Calculated properties

We ran PET-MAD-S 1.6 (machine-learned potential) on YSc5N6 (space group Cmmm) and found that its lowest ω_opt(Γ) (< 0 if imaginary) is 175.0 1/cm. We ran PBEsol on Ti2CrN3(010) surface (space group Immm) (6.3-Å-thick slab) and found that its DOS within ~0.2 eV of E_F is 0.374 states/eV per atom, its spin polarization P close to the Fermi level is 12.38 % and its largest single-site spin moment (m_max) is 2.690 μ_B.